Calculated properties

Calculations on the reaction B-C + NH3 → B-NH2 + H-C of one molecule with one B-C bond in Si28B24N54C8H10 model of amorphous SiBCN with 8 at.% hydrogen (at one 1.64 Å bond picked for a low transition state and for a low product, with the attacked B bonded to 1 N and 2 C, and the leaving C to 2 B and 2 Si at angles of 91°, 117° and 121° to the bond, before the molecule comes) with r2SCAN+rVV10 (remark: the glass is a bond-switching model) yield a Bader charge of the attacked B of 1.93 e and a Bader charge of the leaving C of -2.56 e.

Calculations on the reaction B-O + HCl → B-Cl + H-O of one molecule with one B-O bond in B- and P-doped silica glass with B:P:Si = 3:2:14 (simulated as Si28B6P4O75) (at one 1.37 Å bond picked for a low transition state, with the attacked B bonded to 3 O, and the leaving O to 1 B and 1 Si at an angle of 118° to the bond, in the product) with r2SCAN+rVV10 (remark: the glass is a bond-switching model; the attacked bond doesn't fully break) yield a Bader charge of the attacked B of 2.34 e, a Bader charge of the leaving O of -1.52 e, a Bader charge of the molecule's Cl of -0.73 e and a Bader charge of the transferred H of 0.70 e.